DFT results

r2SCAN+rVV10 with HSE06 band edges run on calcium monophosphide (101̄0) on boron phosphide (110) finished: Ev(CaP) - Ev(BP) = 0.11 eV, Ec(CaP) - Ec(BP) = -0.81 eV